Computed values

Q: What does r2SCAN give for a (100) slab of CeTiGe (space group P4/nmm, no. 129) (thickness t = 4.0 Å) (remark: doubtful: the cell isn't fully relaxed)?
A: The magnetization M is 0.85 μ_B/atom.

Experimentally, Ba3W2O9 (R-3c) has a = 10.14, c = 13.973 Å (Cs3Tl2Cl9 type, neutron powder diffraction).
Q: What does PBEsol give for Ba3W2O9 (space group R-3c, no. 167)?
A: The lattice constant a is 10.07 Å and the c-axis length is 13.88 Å.

Task: estimate the MS-B86bl result for a (10-11) slab of Mg3Ga (space group R-3m, no. 166) (thickness t = 10.4 Å) (remark: doubtful: the cells may differ in a second way, such as a distortion that only some of them made, so their differences needn't come from the stated change).
Answer: density of states N(E) averaged over approximately EF ± 0.2 eV 0.312 states/eV per atom

Q: What does PBEsol give for FeAlO4 (space group I41md, no. 109) (remark: not the ground state)?
A: The magnetization M is 0.50 μ_B/atom.

Q: What does r2SCAN give for BaCuGe3 (space group I4mm, no. 107)?
A: The lattice constant a is 4.550 Å and the c-axis length is 10.23 Å.

Task: estimate the r2SCAN result for W substituting for Hf in full-Heusler HfNi2Sn (space group Fm-3m) (1 in 8).
Answer: density of states N(E) averaged over approximately EF ± 0.4 eV 0.445 states/eV per atom

Task: estimate the PBEsol+DMFT result for Mg substituting for Ni (4-fold site) in CuNi5Te8 (space group I-4m2) (1 in 10).
Answer: maximum long-time d-shell magnetic moment in the paramagnetic phase 0.132 μB and max. instantaneous d moment 1.023 μB

Task: estimate the r2SCAN result for Ti2Nb (space group I4/mmm, no. 139).
Answer: lattice constant a 3.434 Å, c-axis length 8.843 Å, density ρ 6.009 g/cm3, average nearest-neighbor distance ⟨dNN⟩ 2.816 Å and closest atom–atom distance 2.816 Å